Simulation summary

cubic GaAs [F-43m], under uniaxial compression along [100], all other stress components relaxed
functional: DFT-r2SCAN
transverse strain perpendicular to the loading direction and to [010] at 24% compressive strain: 10.1 %
transverse strain perpendicular to the loading direction and to [010] at 26% compressive strain: 11.0 %
transverse strain perpendicular to the loading direction and to [010] at 28% compressive strain: 12.0 %

cubic Al [Fm-3m], constant hydrostatic P = 4 GPa, tension ∥ [111], other σij relaxed, σ and ε referenced to the state under P alone
functional: DFT-r2SCAN
lateral strain normal to both the tensile axis and [1-10] at 1% elongation: -0.3 %
lateral strain normal to both the tensile axis and [1-10] at 2.5% elongation: -0.6 %
lateral strain normal to both the tensile axis and [1-10] at 5% elongation: -1.2 %
lateral strain normal to both the tensile axis and [1-10] at 7.5% elongation: -1.6 %
lateral strain normal to both the tensile axis and [1-10] at 10% elongation: -2.0 %
lateral strain normal to both the tensile axis and [1-10] at 12.5% elongation: -2.3 %

AlN [P63mc], ordered alloy formed by replacing 1 out of every 8 N atoms with S, wurtzite phase, neutral Al8N7S cell with P3m1 symmetry, under uniaxial tensile stress in the [0001] direction
functional: DFT-r2SCAN
remark: run without spin, though a magnetic state lies lower at the highest stress
lateral strain normal to both the tensile axis and [2-1-10] at 1% elongation: -0.2 %
lateral strain normal to both the tensile axis and [2-1-10] at 2.5% elongation: -0.5 %
lateral strain normal to both the tensile axis and [2-1-10] at 5% elongation: -0.8 %
lateral strain normal to both the tensile axis and [2-1-10] at 7.5% elongation: -1.1 %
lateral strain normal to both the tensile axis and [2-1-10] at 10% elongation: -1.3 %
lateral strain normal to both the tensile axis and [2-1-10] at 11.8% elongation: -1.4 %

GaP [F-43m], in tension along [111], other stresses relaxed
functional: DFT-r2SCAN
transverse strain along [1-10] at 1% tensile strain: -0.2 %
transverse strain along [1-10] at 2.5% tensile strain: -0.4 %
transverse strain along [1-10] at 5% tensile strain: -0.7 %
transverse strain along [1-10] at 7.5% tensile strain: -1.0 %
transverse strain along [1-10] at 10% tensile strain: -1.2 %
transverse strain along [1-10] at 12.5% tensile strain: -1.3 %